r2SCAN meta-GGA run on CuAuSeS3 (space group P2_1/m) finished: avg. Bader charge (Cu) = 0.54 e, avg. Bader charge (Au) = 0.27 e, avg. Bader charge (Se) = -0.28 e, avg. Bader charge (S) = -0.18 e
r2SCAN meta-GGA run on Ag2ZnZr2F14 (space group C2/m) (remark: Its Ag is formally divalent, but has no moment here. Opposed spins weren't tried, and may lie lower and have a far wider gap, so this state and its values may be false) finished: avg. Bader charge (Ag) = 1.31 e, avg. Bader charge (Zn) = 1.57 e, avg. Bader charge (Zr) = 2.91 e, avg. Bader charge (F) = -0.71 e
r2SCAN+rVV10 run on Na3Sc3CrTe8 (space group R-3m) finished: avg. Bader charge (Na) = 0.85 e, avg. Bader charge (Sc) = 1.69 e, avg. Bader charge (Cr) = 1.05 e, avg. Bader charge (Te) = -1.08 e
r2SCAN meta-GGA run on Hf3NbO (space group Pm-3m) finished: avg. Bader charge (Hf) = 0.85 e, avg. Bader charge (Nb) = -0.96 e, avg. Bader charge (O) = -1.57 e
r2SCAN meta-GGA run on NiPd2Sb6 (space group P-31m) finished: avg. Bader charge (Ni) = -0.19 e, avg. Bader charge (Pd) = -0.53 e, avg. Bader charge (Sb) = 0.21 e
r2SCAN meta-GGA run on ScMo (space group Imma) finished: avg. Bader charge (Sc) = 1.34 e, avg. Bader charge (Mo) = -1.34 e
r2SCAN meta-GGA run on LaRhZn11 (space group C2/m) finished: avg. Bader charge (La) = 1.41 e, avg. Bader charge (Rh) = -0.89 e, avg. Bader charge (Zn) = -0.05 e
r2SCAN meta-GGA run on KZn3(CO3)4 (space group R32) finished: avg. Bader charge (K) = 0.87 e, avg. Bader charge (Zn) = 1.50 e, avg. Bader charge (C) = 2.40 e, avg. Bader charge (O) = -1.24 e